DFT results

- orthorhombic Pd₆CuZn₂ (Fmmm), point defect Hᵢ⁰, 27-atom cell: r2SCAN maximum displacement of a host atom from its unrelaxed position 0.106 Å